First-principles data

compound, functional, remark, iridium-chlorine distance in the activated complex (bond being broken) [angstrom], chlorine-silicon distance in the activated complex (bond being formed) [angstrom], magnitude of the TS imaginary frequency with the slab atoms held fixed [1/cm], total net Bader charge of the adsorbed species in the TS geometry [e], zero-point energy contribution to the forward activation barrier [eV]
IrCl3* + SiI3* → IrCl2* + SiClI3* on the Si-terminated IrSi(011) surface (b < a < c), rev-vdW-DF2, "a lower path, on which other bonds change too, may exist; the barrier may be far too high, as the path may not begin at the reactant's lowest pose; further bonds break past the saddle", 2.95, 2.49, 134, -1.35, -0.01